DFT results

Within ωB97X-D3(BJ), gaseous CF3CHFCHF2⁺ (doublet, cation of: 1,1,1,2,3,3-hexafluoropropane) is found to have a lowest Hirshfeld (stockholder) charge at any one fluorine centre of -0.03 e, a most positive F net atomic charge by Hirshfeld partitioning of 0.06 e, an algebraically smallest Hirshfeld charge of an individual CH moiety of 0.26 e, a most positive Hirshfeld charge on a single CH group of 0.42 e, a Hirshfeld partial atomic charge on the carbon without a bonded hydrogen neighbour of 0.23 e and a minimum F atomic spin population (Hirshfeld) of 0.00. gaseous CF3NF2⁺ (doublet, cation of: pentafluoromethylamine) was studied in ωB97X-D3(BJ), where its lowest Hirshfeld (stockholder) charge at any one fluorine centre equals 0.04 e, its most positive F net atomic charge by Hirshfeld partitioning equals 0.14 e, its net atomic charge of carbon in the Hirshfeld scheme equals 0.37 e, its net atomic charge of nitrogen in the Hirshfeld scheme equals 0.23 e, its minimum F atomic spin population (Hirshfeld) equals 0.00 and its maximum Hirshfeld atomic spin population for F equals 0.15. Within ωB97X-D3(BJ), gaseous n-C3F7⁺ (singlet, cation of: heptafluoropropyl radical) is found to have a lowest Hirshfeld (stockholder) charge at any one fluorine centre of -0.03 e, a most positive F net atomic charge by Hirshfeld partitioning of 0.14 e, a lowest Hirshfeld (stockholder) charge at any one carbon centre of 0.15 e and a most positive C net atomic charge by Hirshfeld partitioning of 0.41 e. Within ωB97X-D3(BJ), gaseous C6F6⁻ (doublet, anion of: hexafluorobenzene) is found to have a lowest Hirshfeld (stockholder) charge at any one fluorine centre of -0.14 e, a most positive F net atomic charge by Hirshfeld partitioning of -0.11 e, a lowest Hirshfeld (stockholder) charge at any one carbon centre of -0.08 e, a most positive C net atomic charge by Hirshfeld partitioning of -0.03 e, a minimum F atomic spin population (Hirshfeld) of 0.03 and a maximum Hirshfeld atomic spin population for F of 0.06. gaseous n-C3F7OCF=CF2⁻ (doublet, anion of: perfluoro(propyl vinyl ether)) was studied in ωB97X-D3(BJ), where its lowest Hirshfeld (stockholder) charge at any one fluorine centre equals -0.16 e, its most positive F net atomic charge by Hirshfeld partitioning equals -0.06 e, its lowest Hirshfeld (stockholder) charge at any one carbon centre equals -0.15 e, its most positive C net atomic charge by Hirshfeld partitioning equals 0.19 e, its net atomic charge of oxygen in the Hirshfeld scheme equals -0.18 e and its minimum F atomic spin population (Hirshfeld) equals 0.00. gaseous CF3OH⁺ (doublet, cation of: trifluoromethanol) was studied in ωB97X-D3(BJ), where its lowest Hirshfeld (stockholder) charge at any one fluorine centre equals 0.04 e, its most positive F net atomic charge by Hirshfeld partitioning equals 0.05 e, its net atomic charge of carbon in the Hirshfeld scheme equals 0.39 e, its net Hirshfeld charge on the OH fragment equals 0.49 e, its minimum F atomic spin population (Hirshfeld) equals 0.00 and its maximum Hirshfeld atomic spin population for F equals 0.02. gaseous C2F6⁻ (doublet, much stretched, anion of: hexafluoroethane) was studied in ωB97X-D3(BJ) (remark: the ion is at best metastable), where its lowest Hirshfeld (stockholder) charge at any one fluorine centre equals -0.56 e, its most positive F net atomic charge by Hirshfeld partitioning equals -0.10 e, its lowest Hirshfeld (stockholder) charge at any one carbon centre equals -0.01 e, its most positive C net atomic charge by Hirshfeld partitioning equals 0.15 e, its minimum F atomic spin population (Hirshfeld) equals 0.00 and its maximum Hirshfeld atomic spin population for F equals 0.27. gaseous CF3OCF3⁻ (doublet, in loosely held pieces, anion of: bis(trifluoromethyl) ether) was studied in ωB97X-D3(BJ), where its lowest Hirshfeld (stockholder) charge at any one fluorine centre equals -0.21 e, its most positive F net atomic charge by Hirshfeld partitioning equals -0.10 e, its lowest Hirshfeld (stockholder) charge at any one carbon centre equals 0.16 e, its most positive C net atomic charge by Hirshfeld partitioning equals 0.18 e, its net atomic charge of oxygen in the Hirshfeld scheme equals -0.43 e and its minimum F atomic spin population (Hirshfeld) equals 0.00. Within ωB97X-D3(BJ), gaseous CF3SH⁻ (doublet, in loosely held pieces, anion of: trifluoromethanethiol) is found to have a lowest Hirshfeld (stockholder) charge at any one fluorine centre of -0.32 e, a most positive F net atomic charge by Hirshfeld partitioning of -0.16 e, a net atomic charge of carbon in the Hirshfeld scheme of -0.05 e, a minimum F atomic spin population (Hirshfeld) of 0.00, a maximum Hirshfeld atomic spin population for F of 0.08 and a Hirshfeld spin population ρ_spin(C) of 0.59. gaseous (CF3)2CO⁻ (doublet, anion of: hexafluoroacetone) was studied in ωB97X-D3(BJ), where its lowest Hirshfeld (stockholder) charge at any one fluorine centre equals -0.14 e, its most positive F net atomic charge by Hirshfeld partitioning equals -0.10 e, its lowest Hirshfeld (stockholder) charge at any one carbon centre equals -0.15 e, its most positive C net atomic charge by Hirshfeld partitioning equals 0.16 e, its net atomic charge of oxygen in the Hirshfeld scheme equals -0.40 e and its minimum F atomic spin population (Hirshfeld) equals 0.00. gaseous Si2F6⁻ (doublet, anion of: hexafluorodisilane) was studied in ωB97X-D3(BJ), where its lowest Hirshfeld (stockholder) charge at any one fluorine centre equals -0.28 e, its most positive F net atomic charge by Hirshfeld partitioning equals -0.25 e, its net charge on each Si atom from Hirshfeld population analysis equals 0.27 e, its minimum F atomic spin population (Hirshfeld) equals 0.02, its maximum Hirshfeld atomic spin population for F equals 0.07 and its unpaired spin population on each silicon from Hirshfeld analysis equals 0.40. Within ωB97X-D3(BJ), gaseous CF3CF=CHF (name: (Z)-1,2,3,3,3-pentafluoropropene) is found to have a lowest Hirshfeld (stockholder) charge at any one fluorine centre of -0.07 e, a most positive F net atomic charge by Hirshfeld partitioning of -0.06 e, a net Hirshfeld charge on the CH fragment of 0.11 e, a minimum Hirshfeld atomic charge among C atoms with no attached H of -0.01 e and a max q_Hirshfeld(C not bonded to H) of 0.21 e. gaseous CHF2CHF⁺ (singlet, cation of: 1,2,2-trifluoroethyl radical) was studied in ωB97X-D3(BJ), where its lowest Hirshfeld (stockholder) charge at any one fluorine centre equals -0.02 e, its most positive F net atomic charge by Hirshfeld partitioning equals 0.17 e, its algebraically smallest Hirshfeld charge of an individual CH moiety equals 0.31 e and its most positive Hirshfeld charge on a single CH group equals 0.56 e. gaseous 1,3-C4F6 (name: hexafluoro-1,3-butadiene) was studied in ωB97X-D3(BJ), where its lowest Hirshfeld (stockholder) charge at any one fluorine centre equals -0.06 e, its most positive F net atomic charge by Hirshfeld partitioning equals -0.03 e, its lowest Hirshfeld (stockholder) charge at any one carbon centre equals -0.01 e and its most positive C net atomic charge by Hirshfeld partitioning equals 0.14 e. gaseous i-C3F7I⁺ (doublet, cation of: heptafluoro-2-iodopropane) was studied in ωB97X-D3(BJ), where its lowest Hirshfeld (stockholder) charge at any one fluorine centre equals -0.04 e, its most positive F net atomic charge by Hirshfeld partitioning equals -0.01 e, its lowest Hirshfeld (stockholder) charge at any one carbon centre equals 0.03 e, its most positive C net atomic charge by Hirshfeld partitioning equals 0.21 e, its net atomic charge of iodine in the Hirshfeld scheme equals 0.72 e and its minimum F atomic spin population (Hirshfeld) equals 0.00. gaseous C6HF5⁺ (doublet, cation of: pentafluorobenzene) was studied in ωB97X-D3(BJ), where its lowest Hirshfeld (stockholder) charge at any one fluorine centre equals 0.01 e, its most positive F net atomic charge by Hirshfeld partitioning equals 0.05 e, its minimum Hirshfeld atomic charge among C atoms with no attached H equals 0.08 e, its max q_Hirshfeld(C not bonded to H) equals 0.17 e, its net Hirshfeld charge on the CH fragment equals 0.09 e and its minimum F atomic spin population (Hirshfeld) equals -0.02.